[PBEsol (partly with r2SCAN force constants) + T-matrix and Boltzmann transport] aluminum antimonide, Be on the Al site, defects of charge -1, ignoring scattering from mobile carriers (remark: the same calculation in r2SCAN missed its lab check on dopants that give free carriers; the defect's scattering is probably a little low): critical defect density nc for a 10% loss of lattice thermal conductivity (LTC) at room temperature = 5.3e+19 per cm³, critical defect density nc for a 50% loss of lattice thermal conductivity (LTC) at room temperature = 1e+21 per cm³
[HSE06 (partly with r2SCAN force constants) + T-matrix and Boltzmann transport] aluminum nitride, B interstitial defect, direction-averaged, defect charge +3, carrier-phonon scattering not included (remark: the same calculation in r2SCAN missed its lab check on dopants that give free carriers; the defect's scattering is probably a little low; from a small supercell, whose images affect the defect strongly): critical defect density nc for a 10% loss of lattice thermal conductivity (LTC) at room temperature = 3.5e+18 per cm³, critical defect density nc for a 50% loss of lattice thermal conductivity (LTC) at room temperature = 5.1e+19 per cm³
[HSE06 (partly with r2SCAN force constants) + T-matrix and Boltzmann transport] 4H-silicon carbide (#186), vacant Si lattice site, defects of charge +2 on quasi-cubic Si sites of the 4H lattice, mean over crystal directions, ignoring scattering by free carriers (remark: the same calculation in r2SCAN missed its lab check on dopants that give free carriers; the defect's scattering is probably a little low; the change in the bonds probably reaches beyond the atoms calculated; rough, as its electronic state depends on the k-points; a lower structure may have been missed; this charge state may not be the stable one): critical defect density nc for a 10% loss of lattice thermal conductivity (LTC) at room temperature = 2.1e+18 per cm³, critical defect density nc for a 50% loss of lattice thermal conductivity (LTC) at room temperature = 2.8e+19 per cm³
[HSE06 (partly with r2SCAN force constants) + T-matrix and Boltzmann transport] monoclinic hafnium oxide, Ti on the Hf site, defect charge q = 0, orientation-averaged (remark: the same calculation in r2SCAN missed its lab check; the host's anharmonic force constants fit less well than usual): critical defect density nc for a 10% loss of lattice thermal conductivity (LTC) at room temperature = 1.4e+20 per cm³
[HSE06 (partly with r2SCAN force constants) + T-matrix and Boltzmann transport] alpha-Al2O3 (R-3c), S on O's site, neutral, averaged over directions (remark: the same calculation in r2SCAN missed its lab check): critical defect density nc for a 10% loss of lattice thermal conductivity (LTC) at room temperature = 6.2e+19 per cm³
[PBEsol (partly with r2SCAN force constants) + T-matrix and Boltzmann transport] gallium arsenide, Si on the Ga site, defects of charge +1, ignoring scattering from mobile carriers (remark: the same calculation in r2SCAN missed its lab check on dopants that give free carriers; the defect's scattering is probably a little low): critical defect density nc for a 10% loss of lattice thermal conductivity (LTC) at room temperature = 5.8e+19 per cm³
[PBEsol (partly with r2SCAN force constants) + T-matrix and Boltzmann transport] β-silicon nitride, Sn on the Si site, defect charge q = 0, orientation-averaged (remark: the same calculation in r2SCAN missed its lab check; may not be converged in the phonon mesh; this method makes the pure crystal's conductivity far too high; a defect's relative effect may be much too large): critical defect density nc for a 10% loss of lattice thermal conductivity (LTC) at room temperature = 2.6e+18 per cm³, critical defect density nc for a 50% loss of lattice thermal conductivity (LTC) at room temperature = 4.3e+19 per cm³
[PBEsol (partly with r2SCAN force constants) + T-matrix and Boltzmann transport] indium phosphide, Bi on the P site, neutral charge state (remark: the same calculation in r2SCAN missed its lab check): critical defect density nc for a 10% loss of lattice thermal conductivity (LTC) at room temperature = 1.3e+18 per cm³, critical defect density nc for a 50% loss of lattice thermal conductivity (LTC) at room temperature = 3.8e+19 per cm³
[HSE06 (partly with r2SCAN force constants) + T-matrix and Boltzmann transport] cubic boron phosphide, O on the P site, neutral charge state with 1 unpaired electron (remark: the same calculation in r2SCAN missed its lab check; leaves out scattering by the defect's spin or reorientation; from a small supercell, whose images affect the defect strongly): critical defect density nc for a 10% loss of lattice thermal conductivity (LTC) at room temperature = 6.9e+18 per cm³, critical defect density nc for a 50% loss of lattice thermal conductivity (LTC) at room temperature = 9.3e+19 per cm³
[PBEsol (partly with r2SCAN force constants) + T-matrix and Boltzmann transport] zinc-blende boron arsenide, O interstitial defect, neutral charge state (remark: the same calculation in r2SCAN missed its lab check; from a small supercell, whose images affect the defect strongly; rough, as an atom is too loosely held to be harmonic): critical defect density nc for a 10% loss of lattice thermal conductivity (LTC) at room temperature = 1.1e+18 per cm³, critical defect density nc for a 50% loss of lattice thermal conductivity (LTC) at room temperature = 1.2e+19 per cm³
[PBEsol (partly with r2SCAN force constants) + T-matrix and Boltzmann transport] zinc oxide, vacant O lattice site, direction-averaged, defect charge +2, carrier-phonon scattering not included (remark: the same calculation in r2SCAN missed its lab check on dopants that give free carriers; the defect's scattering is probably a little low; a lower structure may have been missed; this charge state may not be the stable one): critical defect density nc for a 10% loss of lattice thermal conductivity (LTC) at room temperature = 8.2e+18 per cm³, critical defect density nc for a 50% loss of lattice thermal conductivity (LTC) at room temperature = 1.5e+20 per cm³
[HSE06 (partly with r2SCAN force constants) + T-matrix and Boltzmann transport] monoclinic gallium oxide, Fe on the Ga site, octahedral Ga site, charge +2, 3 unpaired electrons, no free-carrier scattering, averaged over directions (remark: the same calculation in r2SCAN missed its lab check on dopants that give free carriers; the defect's scattering is probably a little low; leaves out scattering by the defect's spin or reorientation; the change in the bonds probably reaches beyond the atoms calculated): critical defect density nc for a 10% loss of lattice thermal conductivity (LTC) at room temperature = 8.7e+19 per cm³
[r2SCAN + T-matrix and Boltzmann transport] germanium, Si interstitial defect, neutral charge state (remark: this method missed its lab check): critical defect density nc for a 10% loss of lattice thermal conductivity (LTC) at room temperature = 5.5e+18 per cm³, critical defect density nc for a 50% loss of lattice thermal conductivity (LTC) at room temperature = 9.7e+19 per cm³
[PBEsol (partly with r2SCAN force constants) + T-matrix and Boltzmann transport] carbon (#227), Ga on a lattice site, defects of charge -1, ignoring scattering from mobile carriers (remark: the same calculation in r2SCAN missed its lab check on dopants that give free carriers): critical defect density nc for a 10% loss of lattice thermal conductivity (LTC) at room temperature = 1.4e+18 per cm³, critical defect density nc for a 50% loss of lattice thermal conductivity (LTC) at room temperature = 2.3e+19 per cm³
[r2SCAN + T-matrix and Boltzmann transport] aluminum arsenide, Zr on the Al site, defects of charge +1, ignoring scattering from mobile carriers (remark: this method missed its lab check on dopants that give free carriers; the defect's scattering is probably a little low): critical defect density nc for a 10% loss of lattice thermal conductivity (LTC) at room temperature = 2.1e+18 per cm³, critical defect density nc for a 50% loss of lattice thermal conductivity (LTC) at room temperature = 3.4e+19 per cm³
[r2SCAN + T-matrix and Boltzmann transport] gallium antimonide, P on the Sb site, neutral charge state (remark: this method missed its lab check): critical defect density nc for a 10% loss of lattice thermal conductivity (LTC) at room temperature = 2.5e+19 per cm³, critical defect density nc for a 50% loss of lattice thermal conductivity (LTC) at room temperature = 3.2e+20 per cm³